DFT results

Meep, on r2SCAN run on Sr4Hf2Ta9Fe10Sb11S4 [I-4m2], gap: HSE06, wavelength: 365, period: 100, width: 30, height: 150 finished: wire-grid polarisation extinction ratio for 365 nm light = 33.2 dB, TM transmittance of the wire-grid polarizer at 365 nm = 64 %
strained cells' stresses (r2SCAN+rVV10) run on As2Te2Se [R-3m, No. 166], temperature: 600, bands: hse06, carriers: electrons, doping: 19 finished: longitudinal elastic modulus (AMSET input) = 67 GPa
r²SCAN run on NbV2O3 [P4/mmm, No. 123] finished: intermediate-to-maximum principal plasma frequency ratio = 1, solar absorption efficiency of a flat surface = 48 %, light transmittance τv of a layer of thickness 10 nm under daylight illumination = 26 %, −ε′/ε″ (633 nm) = 0.00, optical reflectivity at a wavelength of 633 nm = 51 %, ΔR between polarizations at 633 nm = 6 points
r2SCAN+U run on NaCu3O2 [Ibam] finished: rigidity modulus = 20 GPa, E = 56 GPa
r²SCAN run on (001) CuAl2AsSe2 surface [I-4m2, No. 119] finished: IP = 4.94 eV
r²SCAN run on Sc2Mg3N [P-3m1, No. 164] finished: formation energy = -0.71 eV atom⁻¹
r2SCAN+rVV10 run on Ge4Se3S [R3m] finished: volume per atom = 22.4 Å^3/atom
r2SCAN+rVV10 run on ZrSe2 [Fd-3m, No. 227] finished: K0 = 42 GPa
r2SCAN with the gap of HSE06, with independent particles run on LiGaWMo2O8 [Cmc2_1, No. 36] finished: film extinction coefficient at 633 nm = 0.00, film n at 633 nm = 2.55
r2SCAN, for the best-conducting or the mean polarisation run on PaMn2 [P6_3/mmc, No. 194] (remark: above a zero of ε1 at 1.04 eV that is too damped to count) finished: energy ħω_pl of the lowest plasma resonance (highest-conductivity or mean polarisation) = 15.85 eV
r²SCAN run on TiW3 [Fm-3m] finished: ρ_calc = 15.77 g/cm³, signed distance to the hull of all other phases (positive above) = 35 meV per atom, crystal binding energy relative to isolated atoms = 7.19 eV atom⁻¹, DOS(EF) = 0.78 per eV per atom
r²SCAN run on Ca3ZnAl2Si3 [P-62m, No. 189] finished: net magnetic moment μ = 0.00 μB per atom
r²SCAN run on V3Mo3C5 [Cm, No. 8] finished: formation energy = -0.33 eV atom⁻¹
HSE run on Y2Ti2O7 [P2_1, No. 4] finished: calculated minimum vertical gap between the valence and conduction bands = 4.73 eV
r2SCAN+rVV10 run on (100) Sn4S5 surface [I4/m, No. 87] finished: surface energy = 0.28 J/m2
r²SCAN run on Mn4Co8ZnGaSn2 [P4/mmm, No. 123] finished: largest atom-resolved magnetic moment = 3.40 μ_B, magnetization = 1.24 T, absolute DOS spin polarization at EF = 27 %, energy by which FM order is favored over the best competing order = 37 meV per magnetic atom